{"formula": "rutile GeO2", "sg": "P42/mnm", "case": "+2.4% biaxial strain in the (001) plane, other dimensions held", "xc": "r²SCAN", "remark": "without LO-TO splitting", "highest zone-center phonon frequency [cm⁻¹]": 797, "lab value": "unstrained GeO2 (rutile, P42/mnm): highest zone-centre phonon 870 cm⁻¹ (B2g Raman)"}
{"formula": "BaCaO₆Ti₂", "sg": "P4/mmm", "case": "-1% uniaxial strain along [110]", "xc": "PET-OMAD-S (machine-learned potential)", "volume [Å³ per atom]": 11.9}